DFT results

| compound | space group | system | theory | frequency below which heat is carried in 100 nm grains (50%) [cm-1] | frequency below which heat is carried in 100 nm grains (90%) [cm-1] |
|---|---|---|---|---|---|
| demicheleite-(Cl) (BiSCl) | - | 300 K | r2SCAN+rVV10 | 37 | 107 |
| orthorhombic Ta2Ba2TeO10 | Pbca | 300 K | r²SCAN | 50 | 228 |
| monoclinic BiY3O3 | C2/m | 300 K | r²SCAN | 54 | 219 |
| trigonal IrRuBaO6 | P312 | 600 K | r²SCAN | 67 | 273 |